Computed values

Mg2Zr2Zn (space group I4/mmm, no. 139) / PET-OMat-S (machine-learned potential) / polycrystalline shear modulus in the Voigt-Reuss-Hill approximation: 27.35 GPa / Young's modulus (Voigt–Reuss–Hill average): 71.81 GPa / single-crystal elastic constant C11: 88.70 GPa / single-crystal elastic constant C12: 56.56 GPa / single-crystal elastic constant C13: 55.82 GPa / single-crystal elastic constant C33: 68.37 GPa
V3B2 (space group P4/mbm, no. 127), (101) face, 5.3 Å slab / r2SCAN meta-GGA / work function φ: 3.8 eV